Calculated properties

formula & space group & method & result \\
\hline
stannite-type Cu$_{2}$ZnSnSe$_{4}$ & - & r2SCAN & rms displacement at 298 K (Se, c) 0.099 Å; rms displacement at 298 K (Se, perpendicular to c) 0.102 Å \\
NiPt$_{2}$Se$_{6}$ & C2/m, #12 & r²SCAN+rVV10 & rms displacement at 298 K (Se, a) 0.099 Å; rms displacement at 298 K (Se, b) 0.086 Å; rms displacement at 298 K (Se, c) 0.094 Å \\
RbScHBP2O9 & P-1 & r2SCAN & rms displacement at 298 K (H, a) 0.234 Å; rms displacement at 298 K (H, b) 0.240 Å; rms displacement at 298 K (H, c) 0.157 Å; rms displacement at 298 K (B, a) 0.090 Å; rms displacement at 298 K (B, b) 0.082 Å; rms displacement at 298 K (B, c) 0.079 Å \\
Rb2Hg(SeO3)2 & R-3m & r2SCAN & rms displacement at 298 K (Rb, c) 0.136 Å; rms displacement at 298 K (Rb, perpendicular to c) 0.147 Å; rms displacement at 298 K (Hg, c) 0.128 Å; rms displacement at 298 K (Hg, perpendicular to c) 0.119 Å; rms displacement at 298 K (Se, c) 0.120 Å; rms displacement at 298 K (Se, perpendicular to c) 0.117 Å \\
Ba$_{3}$TiS$_{5}$ & I4/mcm, #140 & r²SCAN+rVV10 & rms displacement at 298 K (Ba, c) 0.117 Å; rms displacement at 298 K (Ba, perpendicular to c) 0.105 Å; rms displacement at 298 K (Ti, c) 0.077 Å; rms displacement at 298 K (Ti, perpendicular to c) 0.092 Å; rms displacement at 298 K (S, c) 0.123 Å; rms displacement at 298 K (S, perpendicular to c) 0.121 Å \\
Be$_{4}$Si$_{2}$O$_{7}$(OH)$_{2}$ & Cmc2$_{1}$, #36 & r2SCAN & rms displacement at 298 K (Be, a) 0.075 Å; rms displacement at 298 K (Be, b) 0.073 Å; rms displacement at 298 K (Be, c) 0.070 Å; rms displacement at 298 K (H, a) 0.141 Å; rms displacement at 298 K (H, b) 0.165 Å; rms displacement at 298 K (H, c) 0.164 Å \\
Gd$_{3}$MoO$_{7}$ & P2$_{1}$2$_{1}$2$_{1}$, #19 & r²SCAN+U & rms displacement at 298 K (O, a) 0.098 Å; rms displacement at 298 K (O, b) 0.080 Å; rms displacement at 298 K (O, c) 0.085 Å \\
SrCaIn4O8 & R3m & r2SCAN & rms displacement at 298 K (O, c) 0.090 Å; rms displacement at 298 K (O, perpendicular to c) 0.088 Å \\
orthorhombic DyMnO$_{3}$ & - & r²SCAN+U & rms displacement at 298 K (Dy, a) 0.062 Å; rms displacement at 298 K (Dy, b) 0.068 Å; rms displacement at 298 K (Dy, c) 0.068 Å; rms displacement at 298 K (Mn, a) 0.069 Å; rms displacement at 298 K (Mn, b) 0.058 Å; rms displacement at 298 K (Mn, c) 0.060 Å \\
Pa$_{2}$N$_{3}$Cl & C2/m, #12 & r²SCAN+rVV10 & rms displacement at 298 K (Cl, a) 0.097 Å; rms displacement at 298 K (Cl, b) 0.104 Å; rms displacement at 298 K (Cl, c) 0.110 Å \\
PbTaF$_{7}$ & P2$_{1}$/m, #11 & r2SCAN & rms displacement at 298 K (F, a) 0.135 Å; rms displacement at 298 K (F, b) 0.151 Å; rms displacement at 298 K (F, c) 0.148 Å \\
CsSb(PO$_{4}$)$_{2}$ & P$\bar{3}$, #147 & r2SCAN & rms displacement at 298 K (O, c) 0.119 Å; rms displacement at 298 K (O, perpendicular to c) 0.099 Å \\